First-principles data

crystal  symmetry  case  theory  remark  IP [eV]  experiment
monoclinic AlCaSiN3(1 0 0) surface  P2_1  14.7 Å film  r2SCAN+D3(BJ)  -  3.7  -
tetragonal WGaInO6(1 0 0) surface  P-42_1m  7.0 Å film  r²SCAN  doubtful: the cells may differ in a second way, such as a distortion that only some of them made, so their differences needn't come from the stated change  7.9  -
orthorhombic Ga2CuAsSe2(1 0 0) surface  Cmc2_1  11.9 Å film  r2SCAN+D3(BJ)-ATM  -  4.7  -
monoclinic MnBaAs2O8(1 0 0) surface  C2/m  12.1 Å film  HSE  not the ground state  7.6  -
monoclinic TiBaS4(1 1 0) surface  C2/c  12.7 Å film  HSE  -  5.4  -
Rb2Te5  C2/m  (001) surface, 10.2 Å film  r²SCAN  -  3.4  -
InAl3P3Sb  R3m  (11-20) surface, 6.1 Å film  HSEsol  -  5.6  -
K3CrH6  Fm-3m  (110) surface, 5.9 Å film  r2SCAN+rVV10  -  3.7  -
monoclinic NbLuO4(0 0 1) surface  C2/m  13.5 Å film  HSE  -  8.4  -
monoclinic WSTe  Pm  nanosheet, 1 layer  HSE06+D3  -  5.3  -
rhombohedral AgCl(11-20) surface  R3m  4.2 Å film  HISS  -  7.5  AgCl (Fm-3m): ionisation energy 7.55 eV (UPS)
Nb2O3  R-3  (10-11) surface, 12.5 Å film  HSE  -  4.9  -
BiSbTe3  -  nanosheet  HSE06@PBE  -  5.4  -
rhombohedral InSbO3(11-20) surface  R3m  8.9 Å film  DFT-LDA  -  7.1  -
ZnHfN2  R-3m  (11-20) surface, 6.6 Å film  r²SCAN  -  4.6  -
Cd3O2Cl2  P21/c  (001) surface, 8.9 Å film  GGA-PBEsol  -  6.5  -
monoclinic TlThTe2Br(1 0 0) surface  P2_1/m  9.1 Å film  GGA-PBEsol  -  5.7  -
trirutile Li2GeF6(1 0 1) surface  -  8.1 Å film  rev-vdW-DF2  -  9.2  -
Ba2InPbP  P21/m  (010) surface, 9.5 Å film  HSEsol  doubtful: this k-mesh is coarse for a metal  3.4  -
hexagonal Na6AsBi(11-20) surface  P-6m2  10.5 Å film  GGA-PBEsol  -  3.3  -
tetragonal NbNaK2O4(1 0 0) surface  I-4  8.6 Å film  vdW-DF2  -  4.5  -
InPO4  I-4  (100) surface, 7.8 Å film  DFT-LDA  -  8.5  -
trigonal ScTeI  P3m1  nanosheet, 4 layers  rVV10  doubtful  3.9  -
Ti5Te4  I4/m  (101) surface, 3.4 Å film  HSE  -  4.7  -
monoclinic CoTeI  P2_1/m  nanosheet, 1 layer  SCAN  -  5.1  -
Ga3AlPAs3  P3m1  (11-20) surface, 4.0 Å film  HSE  -  6.1  -
InAl4As4Sb  R3m  (11-20) surface, 8.3 Å film  rev-vdW-DF2  -  5.3  -
orthorhombic CaSr2P4(0 1 0) surface  Fdd2  4.3 Å film  TASK  -  2.9  -
trigonal CdSr2O3(10-10) surface  P-3m1  12.3 Å film  MS-B86bl  -  3.7  -
monoclinic Y2O3  C2/m  (001) surface, 14.0 Å film  GGA-PBEsol  -  2.5  -
Cs2SnCl2At2  I4/mmm  (100) surface, 8.3 Å film  GGA-PBEsol  -  4.7  -
InTlSe  -  thin (100)-oriented layer, about 11 Å thick (on the ordered crystal's own axes), with Ag for the outermost Tl  GGA-PBEsol  -  4.2  -